Task: estimate the r2SCAN result for BaCaMgTe3 (Cmcm, No. 63) (+3% equibiaxial strain in (100)).
Answer: longest Ba bond length in the first coordination shell 3.606 Å and strain along the (100) plane normal -1.519 %

Task: estimate the BEEF-vdW result for NbTaSi2C4 (P3m1, No. 156) (uniaxial [11-20] strain of -1.6%).
Answer: DOS near EF (about ±0.2 eV) 0.398 states/eV per atom, total energy per atom referenced to zero strain 3.362 meV per atom and uniaxial stress (tension positive) -5.305 GPa